Calculated properties

* Bi2Ga3SbSe6Te3 (P31m): r2SCAN-L (remark: doubtful: it includes the strain energy of another functional's geometry) energy of mixing from GaSbSe2Te and GaBiSe2Te in the P3m1 structure -3.058 meV/atom